Simulation summary

a collision-limit estimate on r2SCAN-D4//PBE0-D3(BJ) gives the gas-phase reaction [ZnClI]2 → 2 ZnClI (remark: not checked against measurements) a log10 of an upper bound on the high-pressure rate constant in s⁻¹ (200 °C) of 6.9, a log10 of an upper bound on the high-pressure rate constant in s⁻¹ (300 °C) of 8.7 and a log10 of an upper bound on the high-pressure rate constant in s⁻¹ (400 °C) of 10.0. HSE predicts that the Cr(Zr) defect in monoclinic ZrO2 (remark: less sure for a partly filled d or f shell; the host's gap may be too narrow; this method missed its lab check) has a transition level above valence band (-1/-2) of 4.40 eV and a transition level below conduction band (-1/-2) of 0.87 eV. transition-state theory on rev-vdW-DF2//r2SCAN+rVV10 predicts that the reaction CoCp(CO)2 → Co(C5H5)(CO)* + CO* (CoCp(CO)2 = dicarbonyl(cyclopentadienyl)cobalt) at a full inhibitor layer of acetylacetone (enol) (bound by Hacac → C5H7O2* + ½ H2; 2.5 per nm²), less one molecule per cell, on bare Ru(0001) (1.57 nm² cell, gas at 10 Pa) (remark: not checked against measurements; from a constrained structure, not a true saddle; with estimated vibrations) has a log10 of the reaction probability per collision (250 °C) of 0.0. r²SCAN predicts that wurtzite AlN with Ga on 33.3% of the cation sites (stress-free, one quasi-random Al32Ga16N48 cell) has a static permittivity perpendicular to c (at fixed strain) of 8.35 and a static permittivity along c (at fixed strain) of 9.55. HSE06 on r2SCAN geometries predicts that an O atom (bonded to 2 In, 1 Ga and 1 Zn; 2.93 Å from the defect) at interstitial H (charge -1; as H on metal; nearest metals Zn at 1.6 Å, In at 1.9 Å, Zn at 2.9 Å, In at 3.1 Å and Ga at 3.2 Å) in amorphous InGaZnO4 quenched at 270 K/ps (remark: such values missed their lab check; a learned potential made the glass; usually not the lowest form at this charge; the sign means little, as η is near 1) has a quadrupole coupling C_Q of ¹⁷O of -1.94 MHz. PBE0-D3(BJ)//ωB97X-D3(BJ) gives gaseous allyl (name: allyl radical) (remark: not checked against measurements) a vertical ionization energy of 8.17 eV, a vertical electron affinity of 0.26 eV and an anion vertical detachment energy of 0.39 eV. GGA-PBEsol predicts that the band of the rock of CH3 bonded to Si (the 2nd highest in wavenumber of 3 such; one mode per cell) at the reacting site after the step N-H* + SiMe3Cl → N-SiMe2Cl* + CH4 on (0001) face of beta-Si3N4 carrying 6.0 NH2 sites and 6.0 NH sites per nm² (A_cell = 1.5 nm²) (remark: not checked against measurements; the product may have lower forms) has an infrared intensity (per cell, field normal to the surface) of 9.6 km/mol. PBEsol (partly with r2SCAN force constants) + T-matrix and Boltzmann transport predicts that the Ge(B) defect in BN (F-43m, No. 216) (1×10²⁰ cm⁻³ of defects in the +1 charge state, neglecting phonon-carrier scattering) (remark: the same calculation in r2SCAN missed its lab check on dopants that give free carriers; the defect's scattering is probably a little low; from a small supercell, whose images affect the defect strongly) has a lattice thermal conductivity at 300 K (with only the defect's force-constant change) of 623 W/(m K). r²SCAN gives an O atom (bonded to 2 In and 1 Ga; to 2 In and 2 Ga without the defect; 2.69 Å from the defect) at interstitial H (charge +1; as a hydroxyl; nearest metals Ga at 2.3 Å, In at 2.5 Å, Ga at 2.7 Å, Ga at 2.8 Å and In at 3.1 Å) in amorphous In-Ga oxide (In:Ga = 1:2) (remark: such values missed their lab check; a learned potential made the glass) a quadrupole coupling C_Q of ¹⁷O of 5.07 MHz and a field-gradient asymmetry η of 0.58. r2SCAN-D4//ωB97X-D3(BJ) gives the gas-phase dissociative electron attachment e⁻ + RuO2H → RuO2 + H⁻ (remark: not checked against measurements) a thermochemical threshold energy at 0 K of 2.38 eV. HISS predicts that N vacancy close to the Si(001)/Si2N2O interface (d = 0.4 Å into Si from interface 2, 3 bonded Si neighbours) (remark: one site in one model; a metastable level in HSE06; the same calculation in HSE06 missed its lab check) has a transition level above valence band of Si (0/-1) of 1.35 eV. transition-state theory on rev-vdW-DF2//r2SCAN+rVV10 predicts that triethylaluminium adsorbed on Mo(110) (clean surface) (slab cell with a surface area of 1.12 nm²) (remark: this method missed its lab check on desorption) has a Arrhenius activation energy of molecular desorption (250 °C) of 2.28 eV, a log10 of the rate constant of molecular desorption in s⁻¹ (150 °C) of -7.3, a log10 of the rate constant of molecular desorption in s⁻¹ (250 °C) of -2.1, a log10 of the rate constant of molecular desorption in s⁻¹ (350 °C) of 1.4 and a log10 of the rate constant of molecular desorption in s⁻¹ (450 °C) of 3.9. RPBE ΔSCF on r2SCAN+rVV10 geometries gives an F atom (bonded to C; one of 2 alike) of intact adsorbed CF2 on bare Rh(111) slab (areal coverage of 1.01 per square nanometer) (remark: not checked against measurements) a core-level F 1s binding-energy shift (relative to F bonded to C in gaseous CF2, after adding the adsorbate-free surface's work function) of -4.88 eV. r2SCAN+rVV10 gives Cu2/Pt(111) (lowest-energy flat-lying configuration) (remark: the program warned about an electronic state) a shortest Cu-Cu distance within the cluster of 2.54 Å, a shortest distance to a surface Pt atom of 2.46 Å, a net Bader charge on the cluster of 0.62 e, a net Hirshfeld spin moment on the cluster of 0.0 μB and an adhesion energy against the free cluster frozen in this shape (positive if bound) of 5.67 eV. RPBE ΔSCF on r2SCAN+rVV10 geometries predicts that a C atom (in C6H5S; bonded to H and 2 C) of reacted PhSH (split into C6H5S (on Co) and H (on Co)) on bare Co(0001) (coverage 1.19 per nm²) (remark: not checked against measurements; other products may be lower) has a core-level C 1s binding-energy shift (relative to C bonded to H and 2 C in gaseous PhSH, 1.39 and 1.39 Å from its heavy neighbours, after adding the adsorbate-free surface's work function) of -0.60 eV. r²SCAN gives an O atom (bonded to 2 In and 2 Ga at 1.99 to 2.17 Å) in amorphous In-Ga-Zn oxide (In:Ga:Zn = 2:1:1) (defect-free, quenched sample 2) (remark: such values missed their lab check; a learned potential made the glass) a quadrupole coupling C_Q of ¹⁷O of 1.95 MHz and a field-gradient asymmetry η of 0.69.